We ran optB88-vdW//rev-vdW-DF2 on NHN* → NH* + N* on Ru(10-15) (remark: the same calculation in rev-vdW-DF2 missed its lab check) and found that its activation barrier from the adsorbed reactant is 0.29 eV.

When the formation of C* and O* from CO* on Mo(110) already covered by 12.5 CO per nm² (in-plane cell area 1.12 nm²) is calculated with rev-vdW-DF2 (remark: this method missed its lab check on clean surfaces' barriers; the barrier may be too high, as the path starts above the reactants' lowest state), the activation barrier from the adsorbed reactant is 1.64 eV, the reverse activation barrier from the separately adsorbed products is 2.39 eV, the energy of the transition state relative to the gas-phase reactant is 0.50 eV and the energy of the transition state less that on the clean surface, both relative to the gas is 1.64 eV.

We ran RPBE//rev-vdW-DF2 on [Al(N(CH3)2)2(acac)](ad) → [Al(N(CH3)2)(acac)](ad) + N(CH3)2(ad) on IrAl(110) (Al/Ir termination) (acac: acetylacetonate) (remark: the reactant is unbound in this method, so this means little) and found that its activation barrier from the adsorbed reactant is 0.69 eV.

We ran optB88-vdW//rev-vdW-DF2 on the reaction Ti(CH3CH(CH3)O)* → Ti(CH3C(CH3)O)* + H* on Si-terminated C49-TiSi2(021) (axes a < c < b) (remark: the same calculation in rev-vdW-DF2 missed its lab check; the barrier may be too low, as DFT didn't follow the whole path) and found that its activation barrier from the adsorbed reactant is 0.99 eV.

We ran optB88-vdW//rev-vdW-DF2 on decomposition of adsorbed RhCl(PF3)2 to adsorbed RhCl(PF3) and adsorbed PF3 on Rh(111) with 10.2 preadsorbed Si atoms per nm² (in-plane cell area 1.57 nm²) (remark: the same calculation in rev-vdW-DF2 missed its lab check on clean surfaces' barriers; an adsorbed state may be short-lived; it may split as it lands; the surface itself rearranges; only an estimate, as no saddle converged) and found that its activation barrier from the adsorbed reactant is 0.53 eV.

We ran RPBE//rev-vdW-DF2 on the reaction Ir(MeCp)* → Ir(cyclo[C(CH2)CHCHCHCH])* + H* on Ir(111) (remark: the barrier may be too low, as DFT didn't follow the whole path) and found that its activation barrier from the adsorbed reactant is 1.10 eV.

When the reaction Ti(CH3CH(CH3)O)(CH3C(CH3)O)* → Ti(CH3CH(CH3)O)* + CH3C(CH3)O* on N/Ti-terminated TiN(100) is calculated with RPBE//rev-vdW-DF2, the activation barrier from the adsorbed reactant is 1.81 eV.

We ran r2SCAN+rVV10//rev-vdW-DF2 on the elementary step C2* → 2C* on NiSi(111) terminated by both Ni and Si (remark: the same calculation in rev-vdW-DF2 missed its lab check) and found that its activation barrier from the adsorbed reactant is 2.13 eV.